Computed values

aminated m-HfO₂(001) surface with bridging NH₂ and bridging OH coverages of 3.8 and 3.8 nm⁻², respectively, F atom (bonded to 2 Hf of the surface) of reacted F2 (split into F (on N) and F (on Hf)), adsorbed at an areal density of 0.95/nm²; r2SCAN+rVV10 (remark: the surface is metastable, as it has a lower form; other products may be lower); minimum F–Hf bond distance to the substrate: 2.14 angstrom; longest adsorbate–surface F–Hf bond: 2.16 angstrom; height z (z = 0 at the top heavy atom of the adsorbate-free surface): -0.2 angstrom